{"compound": "Cd4Bi", "space_group": "P-3m1", "method": "HSE", "remark": "without LO-TO splitting", "top optical phonon [cm-1]": 128}
{"compound": "Mg₄ScAg₃", "space_group": "Im3̄m", "method": "LDA (VWN)", "density of states within about 0.4 eV of the Fermi level [states/eV per atom]": 0.701}